amorphous SiO2 with one OH group to six Si (modelled as Si36O75H6), one H2O molecule; transition-state theory on r²SCAN+rVV10 (remark: not checked against measurements; the glass is a bond-switching model; uncertain by an order of magnitude or more; a real film may be far more permeable; in some cells a lower path may be missing); dilute-gas permeability at 200 °C (log10 of the value in mol/(m s Pa), median of 5 cells): -17.6; dilute-gas permeability at 400 °C (log10 of the value in mol/(m s Pa), median of 5 cells): -17.0
cubic MgO (Fm-3m, no. 225), Mg-site C, charge -2, 2 unpaired electrons, C relaxed off the site, like an interstitial beside a vacancy, no free-carrier scattering, 1e20 defects/cm³; r²SCAN + T-matrix and Boltzmann transport (remark: this method missed its lab check on dopants that give free carriers; the defect's scattering is probably a little low; leaves out scattering by the defect's spin or reorientation); κ_lat(200 K): 42.1 W/(m K); κ_lat(400 K): 25.9 W/(m K); κ_lat(600 K): 18.3 W/(m K)
HCO on the (0001) surface of ruthenium precovered with 9.8 CO species per nm², 1.02 nm² cell; rev-vdW-DF2; q_Bader(ads): -0.41 e; ΔWF on adsorption: -0.05 eV; highest adsorbate normal-mode frequency (harmonic approximation): 2885 cm^-1
an interstitial O2 molecule in amorphous Ga-Zn oxide (Ga:Zn = 1:2), at a site beside a void where it rests at charge 0 as a triplet O2 molecule, with O bonded to no metal, and O bonded to Zn at 2.48 Å, Fermi level at the conduction band minimum, against O2 gas; r²SCAN (remark: a learned potential made the glass; not checked against measurements, and a related check on crystals missed; without dispersion; one site in one model; includes a lasting rearrangement of the glass); formation energy of the defect in the 0 charge state: -0.02 eV; formation energy of the defect in the -2 charge state: -0.98 eV
4H-SiC, C-site Nb, 4H polytype, quasi-cubic (k) C site, charge +1, Nb relaxed off the site; HSE06 (remark: from a small supercell, whose images affect the defect strongly); distance r(Nb–Si) to the 4th nearest Si (counting atoms neighbouring Nb or its site before relaxation): 2.65 angstrom; Nb–Si stretching force constant for the 4th nearest Si among the neighbors of Nb and of its initial site: 5.4 eV/Å²
beta-Si3N4, Si-site Ge, neutral, 1e20 defects/cm³; r²SCAN + T-matrix and Boltzmann transport (remark: this method missed its lab check; this method makes the pure crystal's conductivity far too high); defect contribution to the mean phonon scattering rate at 2 THz: 0.50 ns⁻¹; defect contribution to the mean phonon scattering rate at 3 THz: 5.6 ns⁻¹; defect contribution to the mean phonon scattering rate at 4 THz: 18 ns⁻¹; defect contribution to the mean phonon scattering rate at 6 THz: 150 ns⁻¹; defect contribution to the mean phonon scattering rate at 8 THz: 100 ns⁻¹; defect contribution to the mean phonon scattering rate at 12 THz: 91 ns⁻¹
bare Cu(111), reaction HfCpCl3 → Hf(C5H5)Cl2* + Cl* (HfCpCl3 = trichloro(cyclopentadienyl)hafnium) at a full inhibitor layer of butanethiol (bound by BuSH → C4H9S* + ½ H2; 6.1 per nm²), less one molecule per cell,, 1.48 nm² cell; r²SCAN+rVV10 (remark: not checked against measurements); TS energy relative to separated reactants: 1.89 eV; reaction barrier from the adsorbed state: 2.46 eV; shift of the transition-state energy by the inhibitor, inhibited less uninhibited surface, each at its best site: 2.97 eV
CoCl2(10-14) surface, reaction Co(CH3CN)* + CH3CN(g) → Co(CH3CN)2* at a top Co atom (originally bonded to 5 Cl), 1.49 nm² cell; HSE06-D3(BJ)//r²SCAN+rVV10 (remark: not checked against measurements); reaction energy of ligand uptake: -0.54 eV
orthorhombic ZrP2 (Pnma, no. 62), r2SCAN structure, axes b < a < c; r²SCAN; ⟨vF⟩: 5.50 ×10⁵ m/s
F interstitial in an amorphous In-Ga mixed oxide (In:Ga = 2:1 by moles of metal), at a site where it rests at charge -1 as a fluoride ion, with F bonded to Ga at 2.05 Å, In at 2.17 Å, In at 2.59 Å, Fermi level at the conduction band minimum, against ½F2; r²SCAN (remark: a learned potential made the glass; not checked against measurements; one site in one model); formation energy of the defect in the -1 charge state: -2.69 eV
InGaZnO4 (R3m) with Sn on 25% of the In sites (3.1×10²¹ cm⁻³), crystal with Ga and Zn in separate layers, periodic array of neutral dopants, at the undoped r2SCAN lattice, no spin-orbit coupling; r²SCAN (remark: not checked against measurements); ratio of doped to pristine band group velocity at the Fermi level, with supercell folding corrected for: 1; spectral weight of the unfolded band at the Fermi surface: 94 %; tin admixture in the band at the Fermi energy: 9.2 %; fraction of the band on the replaced host atom prior to doping, at the Fermi surface: 6.0 %
ZrC (Fm-3m), dissolved Cu, rich limits set by the pure elements or spontaneous vacancies, ignoring other compounds; r²SCAN (remark: not checked against measurements); activation energy for interstitial diffusion at equilibrium under Zr-rich conditions, referenced to the most stable site: 4.17 eV; activation energy for interstitial diffusion at equilibrium under C-rich conditions, referenced to the most stable site: 3.03 eV